DFT results

At the PW91 level, SiSn [Pm-3m] shows a formation energy per atom of 0.50 eV atom⁻¹.